chalcopyrite AgGaS2 in I-42d, Cr substituting for Ag, 1 in 8 / DFT-r2SCAN / total spin magnetic moment of the cell: 5.001 μ_B / maximum spin magnetic moment on a single atom: 4.175 μ_B
Al6BP7 in R3m, neutral Al vacancy (site 5 of 6), 56-atom cell / r²SCAN+rVV10 (remark: doubtful: the moment doesn't fit the electron count, so bands are partly filled on this k-mesh) / total spin magnetic moment of the cell: 1.221 μ_B / maximum spin magnetic moment on a single atom: 0.385 μ_B